Calculated properties

1. manganese selenide (P63/mmc): LAK net moment 0.0 μB/atom